Relaxed structures from a DFT study of these cases:
- Fe on Ga's site with added H near the interface of amorphous HfO2 on amorphous InGaZnO4
- Fe on Ga's site near the interface of amorphous HfO2 on amorphous InGaZnO4

They can include metastable forms and reference structures, such as a clean host or a free molecule. Learned potentials proposed many of the starting structures, and made any amorphous part.

A periodic cell (FeGa19HHf40In20O160Zn20, net moment 4 μB), relaxed in HSE06:
261
Lattice="11 0 0 0 11 0 0 0 26.3517" pbc="T T T"
O 7.844 1.065 0.064
O 6.003 8.401 0.134
In 1.687 9.322 0.232
O 4.323 5.708 0.409
O 5.162 0.079 0.461
Ga 0.827 4.32 0.725
O 3.387 8.268 0.651
O 10.348 5.586 0.836
In 9.513 2.12 0.895
Zn 5.206 2.016 1.01
O 0.162 7.947 1.138
O 7.626 9.777 1.522
Zn 6.904 7.444 1.605
O 7.132 5.388 1.699
In 4.826 9.539 1.796
In 1.852 1.033 1.891
In 9.662 9.504 1.87
O 0.716 10.273 1.859
O 0.731 2.825 1.985
O 1.794 5.346 2.011
Zn 7.245 0.578 2.095
O 3.609 2.152 2.201
Ga 8.969 5.481 2.163
In 3.601 6.568 2.169
O 8.714 7.402 2.315
O 6.568 2.387 2.393
Ga 0.624 6.769 2.496
O 9.211 3.654 2.595
O 9.229 0.869 2.667
O 5.279 7.715 2.804
O 3.195 10.452 2.769
Zn 2.949 3.771 2.954
Zn 6.184 4.178 2.978
O 1.979 7.808 3.13
O 5.818 10.804 3.405
O 4.489 4.882 3.506
Ga 1.672 9.614 3.542
O 10.418 5.901 3.619
Zn 4.222 0.929 3.687
Zn 8.181 2.429 3.845
In 0.072 3.832 3.771
O 10.195 9.235 3.925
O 1.198 0.564 4.089
In 9.008 7.539 4.516
In 10.17 0.292 4.586
O 1.95 3.947 4.626
O 7.553 5.919 4.61
In 5.688 7.054 4.761
Ga 6.773 10.285 4.858
O 6.785 3.222 5.028
O 3.604 6.708 5.04
O 7.169 8.547 4.989
O 10.131 2.591 5.126
O 8.143 0.554 5.223
O 3.742 1.697 5.396
O 2.129 9.438 5.381
In 3.549 4.719 5.681
Zn 5.479 2.05 6.019
Ga 7.187 4.736 5.978
In 2.02 0.541 6.069
Ga 2.937 7.982 6.119
O 5.533 5.475 6.419
O 5.935 10.987 6.358
O 9.821 7.436 6.459
O 10.941 10.674 6.495
O 4.678 8.38 6.775
Zn 0.275 8.743 6.785
Ga 10.625 2.963 6.864
Ga 7.793 0.872 7.055
O 0.072 4.678 7.32
O 1.701 7.38 7.301
O 1 1.854 7.506
O 8.286 4.846 7.461
Ga 9.773 5.986 7.537
Ga 4.815 10.055 7.507
O 6.568 2.184 7.635
O 9.239 2.063 7.742
O 3.101 10.706 7.729
O 3.138 4.301 7.758
Zn 5.411 6.885 7.821
O 8.493 10.489 8.034
Zn 1.677 5.633 8.145
In 10.417 0.336 8.481
Zn 2.208 2.717 8.687
O 0.596 9.47 8.819
O 6.969 7.348 8.88
In 7.893 3.312 8.983
O 5.681 10.397 9.072
Zn 5.638 1.329 9.242
O 10.3 6.563 9.273
In 7.687 9.173 9.343
Ga 2.367 9.932 9.275
O 4.065 2.429 9.434
O 4.495 6.162 9.359
Ga 4.336 4.308 9.537
O 3.676 8.745 9.756
O 6.209 4.286 10.042
Ga 0.01 8.188 10.044
O 2.043 5.711 10.074
O 7.183 1.81 10.272
O 2.137 0.201 10.524
O 9.97 0.754 10.457
O 1.528 2.843 10.548
O 9.212 3.857 10.477
Ga 3.165 7.139 10.523
In 6.362 6.329 10.592
O 9.405 8.788 10.613
Ga 9.663 5.612 10.742
Fe 5.013 9.754 10.932
O 1.48 8.074 11.147
O 7.007 9.677 11.233
In 3.218 1.78 11.352
Ga 1.687 4.443 11.423
In 8.152 0.458 11.471
O 3.664 4.187 11.513
Zn 0.511 0.375 11.556
O 8.192 6.309 11.564
Zn 6.493 3.035 11.835
O 10.988 5.114 11.917
O 4.643 6.864 11.862
O 5.186 1.554 12.03
In 9.748 3.137 12.409
In 8.814 8.567 12.635
O 4.436 9.677 12.726
O 0.104 9.87 12.717
Ga 4.422 5.272 12.789
H 5.022 1.243 12.924
O 7.961 2.11 12.93
Ga 1.067 8.337 13.015
O 10.989 1.654 13.123
O 6.123 4.539 13.093
O 2.807 1.029 13.291
O 1.593 3.973 13.369
O 10.467 7.368 13.35
Zn 5.597 8.369 13.404
O 8.425 10.582 13.353
O 2.053 6.734 13.473
Zn 7.767 5.796 13.559
O 7.292 7.668 13.643
O 9.453 4.569 13.936
Hf 0.311 5.628 14.05
Zn 10.416 10.897 14.132
Zn 3.345 10.313 14.168
Hf 1.644 2.223 14.345
O 4.179 5.479 14.606
O 1.903 8.908 14.749
Hf 7.703 0.991 14.809
O 5.868 2.306 15.121
O 4.736 8.162 15.207
Hf 5.634 4.274 15.338
Hf 2.995 7.131 15.274
O 7.31 5.258 15.51
O 0.894 0.37 15.587
O 9.241 0.04 15.694
O 8.745 2.476 15.777
O 3.129 2.696 15.764
O 0.43 2.919 15.805
O 1.701 5.572 15.849
O 10.269 6.059 15.808
O 6.345 10.894 15.813
Hf 9.104 4.438 16.13
O 3.788 10.648 16.058
Hf 4.666 1.343 16.52
Hf 5.671 9.169 16.712
Hf 10.347 1.389 16.762
Hf 1.183 9.699 16.758
O 7.376 8.18 16.95
O 2.286 7.851 17.109
O 10.698 8.27 17.129
Hf 1.857 3.463 17.331
O 5.408 4.39 17.299
Hf 0.55 6.411 17.396
O 10.811 4.314 17.587
O 8.231 4.778 17.9
O 4.942 7.482 17.853
O 10.514 10.642 17.924
O 5.879 1.55 18.086
Hf 6.636 6.229 18.14
Hf 8.951 8.851 18.117
O 3.477 2.382 18.249
O 1.041 1.916 18.292
O 2.285 10.283 18.269
O 9.317 2.031 18.381
O 2.048 5.207 18.522
O 5.093 9.96 18.574
O 7.938 10.49 18.654
Hf 3.483 8.55 19.013
Hf 5.215 3.309 19.153
O 8.042 7.283 19.178
Hf 9.752 3.878 19.281
O 10.537 6.138 19.267
Hf 2.523 0.889 19.608
Hf 9.564 0.483 19.69
O 5.736 5.413 19.679
O 1.607 7.827 19.688
Hf 6.253 0.282 19.787
O 9.914 8.906 19.984
O 6.803 2.624 20.209
Hf 1.319 5.808 20.341
O 4.511 1.311 20.356
O 8.552 4.877 20.491
O 0.454 0.245 20.57
O 0.397 4.039 20.635
O 2.918 9.997 20.592
O 4.197 7.665 20.666
O 9.621 2.296 20.806
O 4.136 3.872 20.776
Hf 9.203 6.782 20.844
O 8.031 0.236 21.007
Hf 0.725 9.178 21.029
O 2.224 2.039 21.306
O 5.936 9.935 21.469
Hf 4.612 5.764 21.583
O 0.1 7.03 21.725
Hf 7.553 3.618 21.785
Hf 0.34 2.275 21.861
O 7.883 7.843 21.898
O 2.487 5.954 21.953
Hf 4.116 9.254 22.242
Hf 4.09 2.365 22.29
O 6.439 5.244 22.267
Hf 7.831 9.798 22.428
O 2.013 8.712 22.578
O 10.037 9.585 22.555
O 3.982 0.258 22.831
O 8.852 5.541 22.849
O 6.125 2.482 22.889
O 5.023 7.407 23.085
O 4.081 4.309 23.189
O 8.682 2.87 23.308
O 0.556 0.836 23.434
Hf 1.481 6.975 23.42
O 0.368 3.416 23.513
Hf 7.204 6.716 23.558
O 8.467 0.091 24.045
O 7.183 8.761 24.135
O 3.211 2.142 24.28
Hf 9.63 4.428 24.373
Hf 10.361 10.423 24.372
O 3.919 9.29 24.49
O 6.081 0.321 24.561
Hf 7.258 2.015 24.586
O 0.044 6.04 24.556
O 2.903 6.36 24.68
Hf 4.087 0.262 24.855
O 5.845 5.856 24.882
O 0.581 8.641 24.891
Hf 1.154 2.071 24.982
Hf 3.929 4.355 25.149
O 8.471 6.37 25.231
Hf 4.533 7.436 25.291
O 8.159 3.635 25.613
O 5.491 3.076 25.741
Hf 10.128 7.28 25.849
Hf 7.235 10.032 25.794
O 10.771 0.791 25.914
O 10.687 3.313 25.93
O 9.271 9.241 25.897
O 2.193 3.705 25.989
O 2.345 0.388 26.109
Zn 6.732 4.796 26.261

A periodic cell (FeGa19HHf40In20O160Zn20, net moment 4 μB), relaxed in HSE06:
261
Lattice="11 0 0 0 11 0 0 0 26.3517" pbc="T T T"
O 7.895 1.101 0.055
O 6.036 8.418 0.125
In 1.699 9.333 0.246
O 4.338 5.725 0.407
O 5.197 0.09 0.469
Ga 0.819 4.333 0.7
O 3.41 8.287 0.65
O 10.348 5.595 0.827
In 9.586 2.093 0.923
Zn 5.22 2.03 1
O 0.163 7.955 1.143
O 7.657 9.81 1.512
Zn 6.907 7.427 1.584
O 7.146 5.385 1.672
In 4.858 9.556 1.804
In 1.87 1.043 1.894
O 0.699 2.811 1.945
In 9.675 9.483 1.887
O 0.727 10.28 1.874
O 1.797 5.36 1.983
Zn 7.261 0.598 2.102
O 3.619 2.173 2.192
Ga 8.976 5.492 2.16
In 3.605 6.595 2.158
O 8.706 7.41 2.32
O 6.557 2.393 2.407
Ga 0.634 6.777 2.501
O 9.21 3.665 2.593
O 9.227 0.899 2.709
O 5.296 7.724 2.792
O 3.221 10.481 2.757
Zn 2.962 3.804 2.908
Zn 6.183 4.194 2.95
O 1.989 7.826 3.122
O 5.843 10.813 3.427
O 4.497 4.916 3.487
Ga 1.717 9.637 3.548
O 10.423 5.913 3.614
Zn 4.26 0.963 3.682
In 0.063 3.829 3.753
Zn 8.185 2.443 3.859
O 10.174 9.239 3.944
O 1.202 0.582 4.089
In 8.995 7.538 4.526
In 10.175 0.299 4.599
O 1.942 3.955 4.559
O 7.556 5.902 4.597
In 5.686 7.041 4.75
Ga 6.78 10.288 4.893
O 3.603 6.746 5.037
O 7.153 8.54 5.003
O 10.134 2.62 5.144
O 6.795 3.188 5.059
O 8.158 0.534 5.278
O 3.761 1.712 5.395
O 2.216 9.491 5.366
In 3.516 4.742 5.643
Ga 7.181 4.722 5.971
In 2.043 0.576 6.066
Zn 5.47 2.063 6.083
Ga 2.954 8.015 6.138
O 5.519 5.455 6.378
O 5.946 10.978 6.409
O 9.781 7.457 6.481
O 10.971 10.67 6.492
O 4.679 8.363 6.849
Zn 0.243 8.743 6.806
Ga 10.616 3.025 6.882
Ga 7.783 0.884 7.101
O 1.679 7.439 7.296
O 10.994 4.74 7.405
O 1.01 1.904 7.502
O 8.254 4.823 7.469
Ga 4.822 10.049 7.548
O 3.035 4.361 7.638
Ga 9.671 6.042 7.601
O 9.236 2.087 7.741
O 6.545 2.179 7.705
O 3.116 10.729 7.746
Zn 5.436 6.804 7.814
Zn 1.655 5.678 8.12
O 8.486 10.53 8.129
In 10.448 0.393 8.435
Zn 2.246 2.836 8.653
O 7.106 7.219 8.703
O 0.561 9.525 8.849
In 7.89 3.324 9.011
O 5.682 10.366 9.148
O 10.205 6.693 9.331
In 7.577 9.114 9.277
Ga 2.345 9.929 9.251
Zn 5.649 1.312 9.368
O 4.112 2.525 9.435
O 4.561 6.133 9.426
O 3.584 8.667 9.719
Ga 4.462 4.324 9.768
O 2.056 5.656 10.077
Ga 10.891 8.33 10.105
O 7.318 1.697 10.247
O 6.306 4.308 10.245
O 10.226 0.885 10.416
O 1.561 2.845 10.549
O 9.237 3.878 10.479
O 2.328 0.13 10.59
In 6.396 6.556 10.626
Ga 3.097 7.102 10.565
O 9.283 9.048 10.641
Ga 9.67 5.633 10.756
Fe 4.859 9.628 10.935
O 6.629 8.652 11.11
O 1.379 8.052 11.152
In 8.49 0.501 11.396
In 3.239 1.837 11.375
Ga 1.669 4.434 11.462
Zn 0.697 0.431 11.601
O 3.669 4.166 11.62
O 8.24 6.33 11.644
O 5.207 1.495 11.894
Zn 6.531 3.003 11.881
O 10.983 5.139 11.937
O 4.504 6.882 11.942
H 5.191 0.683 12.44
In 9.767 3.199 12.428
In 8.618 8.411 12.578
O 0.107 9.907 12.651
O 4.637 9.946 12.803
O 7.987 2.092 12.901
Ga 4.454 5.29 12.856
Ga 1.001 8.341 13.013
O 10.875 1.627 13.13
O 8.116 10.474 13.104
O 2.647 1.055 13.243
O 6.123 4.502 13.179
O 1.488 3.947 13.414
O 10.399 7.404 13.378
Zn 5.604 8.432 13.416
O 2.004 6.728 13.462
Zn 7.749 5.747 13.66
O 7.221 7.59 13.806
O 9.437 4.561 13.978
Hf 0.277 5.667 14.087
Zn 3.323 10.381 14.13
Zn 10.322 10.818 14.056
Hf 1.521 2.195 14.396
Hf 7.499 0.96 14.69
O 4.195 5.484 14.676
O 1.911 8.922 14.681
O 5.739 2.271 15.117
Hf 3 7.147 15.241
O 4.717 8.229 15.222
Hf 5.651 4.248 15.382
O 0.744 0.368 15.519
O 9.045 10.942 15.491
O 7.345 5.186 15.612
O 8.54 2.386 15.724
O 2.97 2.651 15.806
O 0.201 2.883 15.842
O 1.671 5.633 15.818
O 6.144 10.844 15.752
O 10.235 6.024 15.865
O 3.415 10.745 16.052
Hf 9.176 4.319 16.164
Hf 4.563 1.283 16.532
Hf 10.128 1.252 16.622
Hf 5.804 9.045 16.737
Hf 1.322 9.755 16.7
O 7.494 8.09 16.922
O 2.386 7.875 17.09
O 10.805 8.284 17.1
O 5.408 4.331 17.335
Hf 1.794 3.395 17.41
Hf 0.589 6.421 17.405
O 10.871 4.336 17.633
O 10.496 10.626 17.821
O 8.296 4.674 17.935
O 5.055 7.421 17.863
O 5.863 1.498 18.055
Hf 9.04 8.795 18.111
O 3.479 2.327 18.25
Hf 6.728 6.135 18.157
O 9.329 2.002 18.31
O 2.274 10.267 18.329
O 1.038 1.935 18.473
O 2.093 5.177 18.524
O 5.112 9.931 18.505
O 7.968 10.43 18.58
Hf 3.539 8.523 19.001
Hf 5.221 3.247 19.149
O 8.113 7.229 19.185
Hf 9.807 3.808 19.286
O 10.58 6.155 19.287
Hf 9.65 0.429 19.642
Hf 2.546 0.866 19.647
Hf 6.304 0.265 19.745
O 5.822 5.337 19.701
O 1.664 7.798 19.669
O 9.978 8.976 19.953
O 6.834 2.55 20.18
Hf 1.363 5.789 20.34
O 4.547 1.29 20.356
O 8.616 4.81 20.511
O 0.52 0.199 20.578
O 4.254 7.625 20.645
O 2.985 9.953 20.597
O 9.705 2.219 20.737
O 0.42 4.042 20.676
O 4.167 3.849 20.781
O 8.091 0.195 20.935
Hf 9.243 6.717 20.883
Hf 0.791 9.148 21.013
O 2.258 2.022 21.344
O 5.976 9.936 21.437
Hf 4.652 5.744 21.585
Hf 7.527 3.59 21.747
O 0.148 7.043 21.718
Hf 0.371 2.258 21.863
O 7.913 7.846 21.868
O 2.527 5.948 21.955
Hf 4.171 9.248 22.24
Hf 4.116 2.35 22.303
O 6.485 5.238 22.281
Hf 7.884 9.795 22.394
O 2.064 8.706 22.583
O 10.062 9.573 22.56
O 4.026 0.25 22.836
O 8.918 5.62 22.831
O 6.155 2.461 22.882
O 5.061 7.408 23.074
O 8.734 2.879 23.215
O 4.121 4.3 23.194
O 0.583 0.832 23.439
Hf 1.52 6.975 23.419
O 0.404 3.412 23.508
Hf 7.233 6.743 23.555
O 8.502 0.123 24.018
O 7.215 8.79 24.111
O 3.234 2.134 24.286
Hf 9.667 4.434 24.32
Hf 10.39 10.418 24.366
Hf 7.332 2.002 24.548
O 3.964 9.292 24.488
O 6.113 0.341 24.577
O 0.081 6.038 24.558
O 2.937 6.362 24.675
Hf 4.119 0.26 24.864
O 5.873 5.882 24.881
O 0.614 8.645 24.893
Hf 1.178 2.071 24.984
Hf 3.946 4.364 25.155
O 8.49 6.405 25.217
Hf 4.561 7.444 25.295
O 8.155 3.675 25.494
O 5.5 3.103 25.753
Hf 10.152 7.284 25.837
Hf 7.267 10.047 25.79
O 10.809 0.784 25.919
O 10.679 3.317 25.907
O 9.293 9.251 25.881
O 2.201 3.713 25.983
O 2.376 0.386 26.116
Zn 6.75 4.785 26.236

A periodic cell (FeGa19HHf40In20O160Zn20, charge +3, net moment 3 μB), relaxed in HSE06:
261
Lattice="11 0 0 0 11 0 0 0 26.3517" pbc="T T T"
O 7.78 1.02 0.057
O 5.971 8.381 0.116
In 1.678 9.332 0.238
O 5.134 0.062 0.448
O 4.251 5.699 0.483
Ga 0.877 4.365 0.721
O 3.362 8.244 0.709
In 9.409 2.182 0.848
O 10.386 5.64 0.929
Zn 5.217 2.001 0.994
O 0.149 8.02 1.105
O 7.611 9.748 1.526
Zn 6.981 7.56 1.613
O 7.155 5.449 1.712
In 4.792 9.564 1.805
O 0.715 10.336 1.839
In 1.871 1.057 1.916
O 1.897 5.475 1.902
In 9.677 9.59 1.863
Zn 7.233 0.564 2.085
O 0.898 2.946 2.053
O 3.659 2.131 2.206
O 6.62 2.422 2.333
Ga 8.97 5.521 2.289
O 8.783 7.461 2.337
Ga 0.59 6.772 2.404
In 3.557 6.708 2.489
O 9.223 0.882 2.633
O 9.239 3.666 2.628
O 5.353 7.775 2.801
O 3.169 10.426 2.826
Zn 2.897 3.769 2.858
Zn 6.148 4.195 2.868
O 1.859 7.844 3.191
O 4.474 4.878 3.444
O 5.837 10.837 3.425
O 10.462 5.928 3.64
Ga 1.56 9.648 3.588
Zn 4.208 0.913 3.71
Zn 8.132 2.456 3.805
In 0.099 3.867 3.817
O 10.317 9.331 3.923
O 1.213 0.614 4.107
O 7.718 5.982 4.532
In 9.159 7.619 4.528
In 10.182 0.401 4.593
O 1.999 4.075 4.58
In 5.872 7.183 4.739
O 3.728 6.864 4.885
Ga 6.832 10.371 4.868
O 6.779 3.257 5.033
O 7.322 8.653 5.013
O 8.166 0.664 5.241
O 10.216 2.626 5.195
O 3.757 1.675 5.414
In 3.668 4.832 5.518
O 2.083 9.449 5.451
Ga 7.291 4.796 5.874
In 2.035 0.605 6.092
Zn 5.449 2.143 6.058
Ga 3.029 8.02 6.098
O 5.665 5.618 6.263
O 6.013 0.044 6.404
O 9.93 7.508 6.486
O 10.964 10.73 6.49
Zn 0.425 8.779 6.741
O 4.76 8.46 6.753
Ga 10.646 3.023 6.939
Ga 7.763 0.968 7.082
O 1.858 7.385 7.342
O 0.096 4.732 7.402
O 8.362 4.853 7.379
O 3.355 4.473 7.54
Ga 4.88 10.118 7.51
O 1.01 1.895 7.611
Ga 9.79 6.058 7.56
O 6.488 2.23 7.714
Zn 5.587 6.934 7.704
O 3.178 10.755 7.744
O 9.206 2.144 7.776
Zn 1.778 5.559 8.016
O 8.463 10.597 8.101
In 10.426 0.36 8.415
O 7.243 7.193 8.655
O 0.649 9.504 8.823
In 7.829 3.442 8.925
O 5.769 10.401 9.131
Zn 2.041 2.245 9.159
Ga 4.227 4.517 9.241
O 4.558 6.419 9.238
In 7.751 9.059 9.174
O 10.298 6.61 9.312
Ga 2.402 10.004 9.266
Zn 5.51 1.479 9.384
O 3.945 2.662 9.582
O 6.13 4.465 9.965
O 2.435 5.37 10.049
Ga 10.997 8.243 10.016
O 3.674 8.904 9.983
O 2.162 0.449 10.321
O 7.133 1.958 10.332
O 10.108 0.888 10.371
In 6.362 6.544 10.539
Ga 3.188 7.112 10.45
O 8.993 3.933 10.643
O 9.38 8.962 10.553
Ga 9.649 5.651 10.773
O 1.408 2.751 10.948
O 6.513 8.722 10.905
Fe 5.148 9.873 10.871
O 1.468 7.868 11.074
O 4.973 0.561 11.26
In 8.354 0.683 11.349
Zn 0.626 0.522 11.516
In 3.355 1.845 11.597
Ga 1.76 4.42 11.591
O 8.221 6.453 11.578
Zn 6.895 3.414 11.706
O 4.514 6.803 11.829
O 0.044 5.19 11.88
O 3.551 3.952 12.133
In 9.978 3.236 12.487
H 4.499 8.396 12.512
In 8.858 8.473 12.543
O 4.631 9.373 12.63
O 0.267 9.873 12.561
O 8.088 2.172 12.886
Ga 4.468 5.316 12.884
O 8.014 10.469 12.934
Ga 1.14 8.295 12.977
O 10.965 1.552 13.149
O 6.212 4.589 13.103
O 2.865 0.951 13.427
O 10.52 7.435 13.378
O 1.263 3.926 13.54
O 2.1 6.729 13.542
Zn 7.799 5.863 13.662
O 7.463 7.719 13.79
O 9.425 4.625 13.973
Zn 6.21 9.065 13.971
Zn 10.606 10.766 14.064
Hf 0.3 5.682 14.156
Hf 1.56 2.148 14.431
Zn 3.386 10.28 14.369
Hf 7.634 0.983 14.61
O 4.299 5.542 14.722
O 1.928 8.938 14.772
O 5.835 2.2 15.076
O 4.663 8.373 15.177
Hf 5.715 4.223 15.31
O 6.53 10.463 15.343
O 9.254 0.041 15.352
Hf 3.054 7.136 15.355
O 0.888 0.344 15.61
O 7.309 5.281 15.646
O 8.582 2.421 15.773
O 2.952 2.745 15.812
O 0.264 2.861 15.849
O 1.664 5.609 15.881
O 10.221 6.036 15.88
Hf 9.116 4.362 16.178
O 4.022 10.773 16.163
Hf 4.539 1.584 16.595
Hf 10.194 1.308 16.685
Hf 5.632 9.213 16.809
Hf 1.078 9.643 16.799
O 7.308 8.1 17.027
O 2.221 7.846 17.14
O 5.291 4.05 17.203
O 10.628 8.217 17.178
Hf 1.74 3.429 17.411
Hf 0.52 6.392 17.463
O 10.776 4.303 17.638
O 4.854 7.444 17.726
O 10.397 10.59 17.833
O 8.209 4.722 17.941
O 5.817 1.43 18.074
Hf 6.692 6.224 18.093
Hf 8.891 8.783 18.173
O 2.238 10.248 18.239
O 0.97 1.865 18.349
O 9.271 1.991 18.348
O 3.401 2.369 18.295
O 1.996 5.18 18.572
O 7.86 10.446 18.609
O 5.052 9.855 18.683
Hf 3.422 8.489 19.017
Hf 5.185 3.262 19.172
O 7.999 7.215 19.24
Hf 9.708 3.814 19.32
O 10.475 6.103 19.33
Hf 2.456 0.838 19.616
O 5.695 5.343 19.573
Hf 9.528 0.43 19.672
O 1.541 7.783 19.701
Hf 6.207 0.225 19.82
O 9.861 8.951 19.994
O 6.77 2.551 20.203
O 4.466 1.275 20.361
Hf 1.265 5.771 20.396
O 8.514 4.801 20.549
O 0.423 0.2 20.556
O 2.859 9.945 20.589
O 0.343 3.999 20.677
O 4.168 7.614 20.662
O 9.595 2.217 20.794
O 4.099 3.851 20.764
Hf 9.159 6.69 20.933
O 8 0.177 20.981
Hf 0.676 9.143 21.061
O 2.177 2.008 21.3
O 5.897 9.909 21.505
Hf 4.567 5.731 21.557
Hf 7.455 3.562 21.789
O 0.058 7.004 21.77
Hf 0.3 2.216 21.867
O 7.827 7.805 21.92
O 2.456 5.94 21.989
Hf 4.067 9.229 22.244
Hf 4.037 2.313 22.261
O 6.39 5.23 22.278
Hf 7.811 9.771 22.436
O 1.986 8.676 22.593
O 10.011 9.563 22.568
O 3.914 0.224 22.829
O 6.058 2.429 22.881
O 8.822 5.585 22.896
O 4.046 4.284 23.143
O 4.992 7.375 23.127
O 8.601 2.881 23.307
O 0.551 0.816 23.45
O 0.307 3.384 23.521
Hf 1.449 6.958 23.468
Hf 7.136 6.714 23.576
O 8.437 0.075 24.033
O 7.166 8.727 24.141
O 3.208 2.151 24.268
Hf 9.637 4.386 24.356
Hf 10.333 10.415 24.382
O 6.046 0.269 24.534
O 3.853 9.28 24.51
Hf 7.193 1.974 24.595
O 10.989 6.028 24.588
O 2.871 6.326 24.742
Hf 4.055 0.263 24.852
O 0.553 8.625 24.896
Hf 1.129 2.066 25.01
O 5.729 5.789 25.002
Hf 3.962 4.257 25.068
O 8.385 6.322 25.306
Hf 4.457 7.469 25.307
O 5.499 2.998 25.683
O 8.213 3.546 25.671
Hf 7.202 10.007 25.789
O 10.7 0.83 25.904
Hf 10.082 7.281 25.879
O 9.236 9.236 25.888
O 10.715 3.357 25.975
O 2.223 3.697 25.976
O 2.313 0.407 26.098
Zn 6.985 4.924 26.227
